Calculated properties

r²SCAN+rVV10 predicts that scandium-doped Hf<sub>0.5</sub>Zr<sub>0.5</sub>O<sub>2</sub> in the polar Pca2_1 phase, Sc on 6.25% of cation sites with compensating V_O on 1.56% of O sites (film orientation (001), biaxial strain +1%, one Hf<sub>15</sub>Zr<sub>15</sub>Sc<sub>2</sub>O<sub>63</sub> SQS, switching path: uniform, polar ↔ spacer layer swap) has a cell volume per cation at the saddle point of 34.23 Å^3 and a theoretical VBM–CBM gap (at the transition state) of 3.95 eV.
PBE0-D3(BJ)/SMD//B3LYP-D4 gives aqueous Ge-H bond oxidation with AcOOH as the oxidant in the GeH(SiH<sub>3</sub>)(OH)-H cluster used to model SiGe (etchant conc. 1 M, single-step oxidation, 3 added explicit H₂O) (remark: this method missed its lab check; the change with temperature is unreliable; B3LYP-D4 and ωB97M-V disagree, so the saddle may be misplaced; ωB97M-V's barriers for Ge and SiGe are far above those from measured etch rates) a base-10 logarithm of the per-bond Eyring rate in s⁻¹ at 80 °C and an etchant concentration of 1 mol L⁻¹ of -2.1.
hybrid DFT (HSE06) predicts that an O-site vacancy (V<sub>O</sub>) in tetragonal rutile tin dioxide (most stable geometry for each charge state) (remark: the supercell may bias an open shell's anisotropy; a charge isn't stable at this strain; not checked against measurements) has a thermodynamic transition level ε(+1/0) relative to the valence band maximum under -2% biaxial strain in the (001) plane of 2.449 eV.
DFT (r2SCAN) gives B-Y co-doped h-BN-like AlN (16.7% B, 16.7% Y of cation sites), constrained to be planar (σ = 0, single SQS configuration, Al<sub>32</sub>B<sub>8</sub>Y<sub>8</sub>N<sub>48</sub>) (remark: the same calculation in HSE06 missed its lab check) a theoretical VBM–CBM gap (counting any defect levels) of 2.40 eV.
hybrid DFT (HSE06) gives GaN (wurtzite), Li content 8.33% and P content 8.33% of cation sites (σ = 0, single SQS configuration, Ga<sub>40</sub>Li<sub>4</sub>P<sub>4</sub>N<sub>48</sub>) (remark: not checked against measurements) a low-frequency dielectric constant for E ⊥ c, clamped cell of 10.57 and a static dielectric constant along c at fixed strain of 12.57.
transition-state theory on optB88-vdW//r²SCAN+rVV10 gives the reaction HfCl4 → HfCl3* + Cl* at a full inhibitor layer of butanoic acid (bound by nPrCOOH → C4H7O* + O* + ½ H2; 4.0 per nm²), less one molecule per cell, on pristine W(110) (cell footprint 1.48 nm², gas pressure set to 10 Pa) (remark: not checked against measurements; from a constrained structure, not a true saddle; the inhibitors move aside, over an unknown barrier; the product can fall back, so it assumes a further step that takes 1 s; with estimated vibrations) a log10 of the site-normalized net reaction rate in s⁻¹ at 150 °C, with competing channels neglected of 3.4, a log10 of the site-normalized net reaction rate in s⁻¹ at 250 °C, with competing channels neglected of 2.9 and a log10 of the site-normalized net reaction rate in s⁻¹ at 350 °C, with competing channels neglected of 2.5.
ωB97M-V//ωB97X-D3(BJ) predicts that the gas-phase dissociative electron attachment e⁻ + SnMe(OH)3 → Sn(OH)3 + CH3⁻ (remark: not checked against measurements) has an E<sub>th</sub> (thermochemical, 0 K) of 2.89 eV.
hybrid DFT (HSE06) gives a Si dangling bond back-bonded to three O atoms near the interface of SiO<sub>2</sub> on Si<sub>0.75</sub>Ge<sub>0.25</sub>(001) strained to Si (3.6 Å into the amorphous SiO2 from interface 2, total charge 0, reaction: Si-F + H2O → Si-OH + HF) (remark: one path at one site in one model; not checked against measurements) a relative energy of the initial configuration (zero: neutral passivated defect alone + gaseous H<sub>2</sub>O) of -0.05 eV and a TS energy vs. isolated neutral passivated site + H<sub>2</sub>O(g) of 1.26 eV.
r²SCAN-D4/SMD//B3LYP-D4 predicts that the aqueous cleavage of the Si-C bond of Si(OH)3-CH2SiH3 (a cluster model of SiC or SiCO) by HF with H3O⁺ (microsolvated by 3 additional waters, 1 M etchant with its components preassociated, direct no-adduct channel other than the lowest identified) (remark: this method missed its lab check) has an activation free energy at 25 °C (largest rise from the reactants or any earlier minimum) of 134.8 kJ mol⁻¹.
r²SCAN+rVV10 predicts that a free-standing (101) slab of tetragonal (P42/nmc) ZrO<sub>2</sub> with 5 cation layers (top and bottom surfaces each with 4 additional O bonded as peroxide per 45 Å² in-plane cell, indices in the 3.6 × 3.6 × 5.2 Å basis) (remark: not checked against measurements; the k-mesh can miss a band edge) has a surface ionization potential on the side where the vacuum level lies higher of 7.44 eV, a lower of the two faces' vacuum levels minus the valence band edge energy of 7.29 eV, an electron affinity of the surface with the higher vacuum level of 4.20 eV, an electron affinity χ at the face with the lower vacuum level of 4.06 eV and a theoretical VBM–CBM gap (counting any surface states) of 3.24 eV.
r²SCAN + a Boltzmann size-effect model gives calcium nickel nitride (CaNiN) (P4<sub>2</sub>/mmc, tetragonal) ((001)-oriented single crystal, current direction [100], completely diffuse boundary scattering at the surfaces) (remark: not checked against measurements; its bulk resistivity comes from a calculation that missed its lab check) a resistivity at 295 K for a film thickness of 5 nm of 3.61 uOhm cm, a resistivity at 295 K for a film thickness of 10 nm of 3.18 uOhm cm and a resistivity at 295 K for a film thickness of 20 nm of 2.94 uOhm cm.
DFT (LDA) predicts that 3-layer WS<sub>2</sub> with AbA BcB CaC stacking (registry given bottom first, anions in caps, symmetric dual-gate FET doping, electronic T = 300 K, frozen ions) (remark: not checked against measurements) has a carrier fraction in layer 1 (counted from the bottom) at 1×10¹³ cm⁻² electron doping of 0.42, a carrier fraction in layer 2 (counted from the bottom) at 1×10¹³ cm⁻² electron doping of 0.42, a carrier fraction in layer 3 (counted from the bottom) at 1×10¹³ cm⁻² electron doping of 0.17, a carrier fraction in layer 1 (counted from the bottom) at 3×10¹³ cm⁻² electron doping of 0.41, a carrier fraction in layer 2 (counted from the bottom) at 3×10¹³ cm⁻² electron doping of 0.39 and a carrier fraction in layer 3 (counted from the bottom) at 3×10¹³ cm⁻² electron doping of 0.21.
DFT (r2SCAN) gives a Zn atom (bonded to 4 O; 3.61 Å from the defect) at interstitial H (charge -1; as H on metal; nearest metals Zn at 1.6 Å, Zn at 1.8 Å, Zn at 1.9 Å, Zn at 3.3 Å and Zn at 3.4 Å) in amorphous ternary oxide containing gallium and zinc in a mole ratio of 1 to 5 (remark: not checked against measurements; a learned potential made the glass; usually not the lowest form at this charge; without the cell's charged background, about 0.2 eV higher per unit of positive charge; with the core hole its sign may differ) an initial-state Zn 1s core-level shift (CLS) from the mean Zn binding energy in the defect-free film of 0.17 eV and a defect-induced initial-state shift in the Zn 1s binding energy of the same atom of -0.06 eV.
DFT (r2SCAN) gives a C–H defect pair (C<sub>O</sub>–H<sub>i</sub>) in HZO (HfZrO<sub>4</sub>) (Pc, monoclinic) (polar orthorhombic polymorph, (001) planes occupied alternately by hafnium and zirconium, defect of net charge -1 at the oxygen position 2.12 to 2.24 Å from 2 Hf and 2.15 to 2.26 Å from 2 Zr) (remark: such values missed their lab check) an initial-state O 1s core-level binding energy shift relative to the pristine crystal for an atom 2.3 Å from the defect center of -0.19 eV, an initial-state O 1s core-level binding energy shift relative to the pristine crystal for an atom 2.4 Å from the defect center of -0.35 eV, an O 1s core-electron binding energy shift ΔCEBE referenced to defect-free bulk (initial-state model, mean of 2 atoms at a distance of 2.6 Å from the defect centre) of -0.27 eV, an initial-state O 1s core-level binding-energy shift relative to the perfect crystal (single atom 3.0 Å from the defect center, lower value of the 2 inequivalent sites at that distance) of -0.17 eV, an initial-state chemical shift of the oxygen 1s binding energy, referenced to the perfect lattice, for the atom with the higher value of 2 distinct kinds lying 3.0 Å from the centre of the defect of -0.10 eV and an initial-state O 1s core-level binding energy shift relative to the pristine crystal for an atom 3.1 Å from the defect center of -0.17 eV.
r²SCAN with HSE06 band edges predicts that substitutional Si on the Sc site (Si<sub>Sc</sub>) in cubic scandium oxide (substitutional on Wyckoff letter d (multiplicity 24), surrounded by 6 oxygen atoms averaging 2.12 Å away) (remark: the host's gap may be too narrow; this method missed its lab check) has a trap level E<sub>t</sub> − E<sub>v</sub> (+1/-1) of 4.95 eV and a trap depth E<sub>c</sub> − E<sub>t</sub> (+1/-1) of 0.75 eV.
harmonic transition-state theory on rev-vdW-DF2 predicts that the reaction CH2CC* → CHCC* + H* on Si-terminated Mo5Si3(110) (remark: this method missed its lab check on barriers) has a log10(k<sub>f</sub>/s⁻¹) at 200 °C of 3.4, a log10(k<sub>f</sub>/s⁻¹) at 300 °C of 5.2, a log10(k<sub>f</sub>/s⁻¹) at 400 °C of 6.4 and a log10 k<sub>b</sub> (s⁻¹ per site, unit coverages) at 300 °C of 5.0.